- wurtzite-structure GaN with 25% of its cation sites occupied by In, zero pressure, single Ga36In12N48 SQS realization, uniform (no nucleation or domain walls) switching through the layered hexagonal structure: r2SCAN meta-GGA (remark: not checked against measurements) switching barrier 444.8 meV per formula unit, energy of the reversed state relative to the start, with the dopants left in place 0.7 meV per formula unit, spontaneous polarization (half the charge switched along c) 125.5 μC/cm²
- o-phase HfO2(100) on an amorphous SiO2 layer, Si atom (bonded to 4 O at 1.58 to 1.61 Å; 5.9 Å into the amorphous SiO2 from the interface) (the higher in binding energy of 2 such) in a stack: PBEsol ΔSCF on HSE06 geometries (remark: atoms' shifts narrowly missed their lab check; one small model of the interface; the frozen core made Si's shifts 12% too large in test molecules) core-level Si 2p binding-energy shift (relative to the mean line inside the amorphous SiO2) 0.00 eV, initial-state part of the Si 2p shift (relative to the mean line inside the amorphous SiO2) -0.05 eV, final-state (screening) part of the Si 2p shift (relative to the mean line inside the amorphous SiO2) 0.05 eV
- bare Cu(111), C atom (bonded to H and 2 C, and to Cu of the surface) of intact adsorbed hexafluoroacetylacetone (enol), coverage 1.14 per nm²: RPBE ΔSCF on r²SCAN+rVV10 geometries (remark: not checked against measurements) core-level C 1s binding-energy shift (relative to C bonded to H and 2 C in gaseous Hhfac, after adding the adsorbate-free surface's work function) -2.76 eV
- Si(100)-(2×1), with one H on each dimer atom, reaction Si-H* + MoO2Br2 → Si-Br* + MoHO2Br, 1.18 nm² cell, gas at 10 Pa: transition-state theory on rev-vdW-DF2//r²SCAN+rVV10 (remark: this method missed its lab check on sticking probabilities; with estimated vibrations) log10 of the net rate per site in s⁻¹, ignoring competing reactions (150 °C) -8.3, log10 of the net rate per site in s⁻¹, ignoring competing reactions (250 °C) -6.9, log10 of the net rate per site in s⁻¹, ignoring competing reactions (350 °C) -6.0, log10 of the net rate per site in s⁻¹, ignoring competing reactions (450 °C) -5.3